Q: What does r2SCAN+rVV10 give for the reaction O-H* + MoO2Br2 → O-MoO2Br* + HBr on methylated amorphous SiO2 with 2.8 Si-CH3/nm² and 1.4 OH/nm² (model of SiOCH) (1.45 nm² cell) (remark: one patch of a glass that a learned potential made; the slab may have a lower form)?
A: The Mo-O distance of the bond formed in the reaction, in the product geometry is 1.86 Å.